{"formula": "tetragonal IrNi", "sg": "P4/mmm", "xc": "PBEsol", "volume [Å³/atom]": 12}
{"formula": "tetragonal SnPbCs2Cl6", "sg": "P4/mmm", "xc": "PBEsol", "volume [Å³/atom]": 34}
{"formula": "rhombohedral Y2CO", "sg": "R-3m", "xc": "PBEsol", "volume [Å³/atom]": 15}
{"formula": "chalcopyrite cadmium germanium diarsenide", "xc": "PBEsol", "volume [Å³/atom]": 25}